MoCo3Si5 [P3m1], (11-20) surface, 3.8 Å film | GGA-PBEsol | density of states N(E) averaged over approximately E_F ± 0.2 eV: 0.634 states/eV per atom
orthorhombic AuPd4 [Immm], (001) surface, 13.9 Å film | HSE06 | density of states N(E) averaged over approximately E_F ± 0.2 eV: 0.962 states/eV per atom
tetragonal AlPd4Sc5 [P4/mmm], (110) surface, 9.3 Å film | HSE06 | density of states N(E) averaged over approximately E_F ± 0.2 eV: 0.462 states/eV per atom
Au3Pd4, thin film exposing the (001) face, about 10 Å thick ({110} on the underlying cubic axes), with Ag for the outermost Pd | r²SCAN | density of states N(E) averaged over approximately E_F ± 0.2 eV: 0.386 states/eV per atom